Formula & Case & Theory & Remark & non-dissociative adsorption energy (negative if bound) [eV] \\
\hline
amorphous SiO2 film surface with an areal OH density of 4.1/nm² & bis(2,4-dimethylpentadienyl)ruthenium adsorbed on a full inhibitor layer of acetic acid (bound by AcOH + OH* → C2H3O2* + H2O; 3.4 per nm²), less one molecule per cell,, 1.45 nm² surface unit cell & optB88-vdW//r2SCAN+rVV10 & not checked against measurements; one patch of a glass that a learned potential made; the slab has a lower form & -1.06 \\